{"compound": "Cs2AgInCl2F4", "space_group": "I4/mmm", "method": "r²SCAN", "electron effective mass [m_0]": 0.45}
{"compound": "ordered BiSbSe1.5Te1.5", "space_group": "Cm", "method": "WC", "electron effective mass [m_0]": 0.13}
{"compound": "W2MoS5Se", "space_group": "Cm", "system": "isolated sheet, 1-layer", "method": "PBE+D3(BJ)", "electron effective mass [m_0]": 0.42}
{"compound": "ordered Cs0.5Rb0.5PbCl1.5I0.5Br", "space_group": "Pmm2", "method": "PBEsol", "electron effective mass [m_0]": 0.24}
{"compound": "ordered Mg0.5Zn0.5F2", "space_group": "I41md", "method": "PBEsol", "electron effective mass [m_0]": 0.49}
{"compound": "Na3BiO4", "space_group": "P2/c", "method": "PBE", "electron effective mass [m_0]": 0.36}
{"compound": "NaLiTaNbO6", "space_group": "R3", "method": "LDA", "remark": "doubtful", "electron effective mass [m_0]": 1.05}
{"compound": "ordered Sc2Mg0.5Zn0.5S4", "space_group": "F-43m", "method": "PBEsol", "electron effective mass [m_0]": 0.35}
{"compound": "ordered W0.5Mo0.5Se2", "space_group": "Pmma", "system": "isolated sheet, 1-layer", "method": "GLLB-SC", "remark": "doubtful", "electron effective mass [m_0]": 0.48}
{"compound": "InSc4GaN6", "space_group": "Cmmm", "method": "PBEsol", "remark": "doubtful", "electron effective mass [m_0]": 0.26}
{"compound": "ScYAlN3", "space_group": "Cc", "method": "r²SCAN", "electron effective mass [m_0]": 0.83}
{"compound": "SnPtS2Se2", "space_group": "P2/m", "system": "sheet, 1 layer", "method": "PBE+D3(BJ)", "electron effective mass [m_0]": 0.46}